First-principles data

| Formula | Space group | Method | Remark | Calculated band gap [eV] |
|---|---|---|---|---|
| monoclinic Cs3SnTe3 | C2/c | HSEsol | - | 1.91 |
| rhombohedral AcWN3 | R3m | r2SCAN | - | 1.22 |
| Cu3PdSi4O12 | Pmma | r2SCAN+U+rVV10 | - | 1.63 |
| CaYSi2Te6 | R3 | r2SCAN | - | 0.00 |
| rhombohedral CsTiReN4 | R-3m | HSE06 | - | 2.20 |
| trigonal W7Sb8S14 | P3 | HSE06 | - | 1.05 |
| orthorhombic barium monouranate | Pbcm | HSE06 | - | 4.04 |
| Cu2HgSnTe3S | Cm | HSE06 | - | 0.36 |
| rhombohedral Sc4NbC4I | R-3m | r2SCAN | - | 0.00 |
| monoclinic Hg3Cd4O6(OH)Cl | P2/m | G0W0 with spin-orbit coupling | - | 2.44 |
| tetragonal Mg4Cd10SnTe16 | I-42m | HSE06 | - | 1.17 |
| trigonal Ba14Ag14Sb13N | P3 | HSEsol | - | 0.62 |
| cubic zinc tungsten oxide | F-43m | HSE06 | - | 6.67 |
| AlSiCN | P3m1 | r2SCAN | - | 3.88 |
| monoclinic Al4Sb2Te2Se | Cm | HSE06 | - | 2.21 |
| SnHPO3 | Cmce | HSE06 | - | 4.35 |
| orthorhombic InGa2AlO6 | Pna21 | G0W0 with spin-orbit coupling | - | 4.98 |
| triclinic Sm(SeO4)(OH) | P-1 | HSE06 | 4f levels left out | 5.53 |
| monoclinic Os3As2S4 | P21 | HSE06 | - | 1.03 |
| tetragonal Fe2VAl | P4/mmm | r2SCANh | - | 0.00 |
| orthorhombic BaGeN2 | Cmce | r2SCAN | - | 2.70 |
| Au3NbTe4 | P-43m | HSE06 with spin-orbit coupling | - | 1.46 |
| rhombohedral K2LaSb4O12Cl | R-3 | HSE06 | - | 3.70 |
| tetragonal Tl3GaTe4 | I-42m | r2SCAN+rVV10 | - | 0.09 |